When a (100)-oriented surface of Gd₂Ba₂O₅ [P4mm] (Ba₂O₂-terminated, with Gd₂O₃ beneath, from the bulk band edges) is calculated with DFT (r2SCAN), the EA is 0.84 eV. When a (10-10)-oriented surface of Cr₂GeC MAX phase (terminated by Ge (out of Cr₂Ge), with 2 Cr (out of Cr₂Ge) and 2 C beneath) is calculated with DFT (r2SCAN), the E_surf is 1.60 J m-2. When the (11-20) surface of CdInPSe [R3m] (ending in CdInPSe over CdInPSe, from the bulk band edges) is calculated with hybrid DFT (HSE06), the EA is 4.51 eV. We ran DFT (r2SCAN) on the vacancy–N complex (V_W–N_Se) in 2H-WSe₂ [P6₃/mmc] and found that its (2-/-) thermodynamic transition level above the valence band edge is 0.63 eV and its (3-/2-) thermodynamic transition level above the valence band edge is 1.03 eV. When the Sr–Nb complex (Sr_Zr–Nb_Zr) in monoclinic ZrO₂ is calculated with hybrid DFT (HSE06), the pairing energy (isolated defects minus complex) for EF = Ev + Eg/2 is 0.58 eV and the pairing energy (isolated defects minus complex) for n-type limit, EF = Ec is -0.25 eV. When a (010)-oriented surface of InBiO₃ [Pna2₁] (O-terminated, with O and O beneath, from the bulk band edges) is calculated with DFT (r2SCAN), the EA is 2.72 eV. We ran r2SCAN+rVV10 with HSE06 band edges on a Br-for-Se substitution in Sn₂P₂Se₆ [P2₁/c] (site 4e at 0.1 0.19 0.94, in the growth that favours it most) and found that its defect formation enthalpy with the Fermi energy at midgap is 1.04 eV. When the Ta–C complex (Ta_Hf–C_O) in monoclinic HfO₂ [P2₁/c] is calculated with PBE0, the pairing energy (isolated defects minus complex) for (C_O-Ta_Hf)•••• from C_O••• + Ta_Hf• is -0.42 eV, the pairing energy (isolated defects minus complex) for (C_O-Ta_Hf)••• from C_O•• + Ta_Hf• is 0.10 eV, the pairing energy (isolated defects minus complex) for (C_O-Ta_Hf)•• from C_O• + Ta_Hf• is 0.38 eV, the pairing energy (isolated defects minus complex) for (C_O-Ta_Hf)′ from C_O′′ + Ta_Hf• is 1.35 eV and the pairing energy (isolated defects minus complex) for (C_O-Ta_Hf)′′ from C_O′′ + Ta_Hf× is 0.37 eV.